Simulation summary

A15 InNb3
functional: MS-B86bl
electronic density of states near the Fermi level (within about 0.4 eV): 1.302 states/eV per atom

tetragonal MoRh5V4 (No. 123)
functional: DFT (PBEsol)
electronic density of states near the Fermi level (within about 0.4 eV): 1.001 states/eV per atom

Ta4MoSSe9 (Cm), Sb substituting for Se (site 9 of 9), 1 in 27
functional: HSE06+D3(BJ)
remark: doubtful: this method may have relaxed the cell to another structure than the given one
electronic density of states near the Fermi level (within about 0.4 eV): 0.425 states/eV per atom

tetragonal As5La8P (No. 82), neutral vacancy on the As sublattice (site 2 of 2), supercell size: 28 atoms
functional: HSE03
electronic density of states near the Fermi level (within about 0.4 eV): 0.815 states/eV per atom

B20 AlPt, Mn-on-Pt substitution, 6.25% Mn doping
functional: AM05
electronic density of states near the Fermi level (within about 0.4 eV): 0.246 states/eV per atom
spin polarisation in the vicinity of the Fermi level: -40.59 %
total magnetization of the cell: 3.69 Bohr magnetons
maximum local spin moment: 3.169 Bohr magnetons

monoclinic S5Se5Sn4Ta (No. 8)
functional: DFT-LDA
electronic density of states near the Fermi level (within about 0.4 eV): 0.150 states/eV per atom

trigonal Ga4NP2Sb (No. 156)
functional: DFT-LDA
electronic density of states near the Fermi level (within about 0.4 eV): 0.124 states/eV per atom

orthorhombic Pd5Si (No. 63), neutral vacancy on the Pd sublattice (next to 11 Pd and 1 Si), supercell size: 36 atoms
functional: DFT (PBEsol)
electronic density of states near the Fermi level (within about 0.4 eV): 0.743 states/eV per atom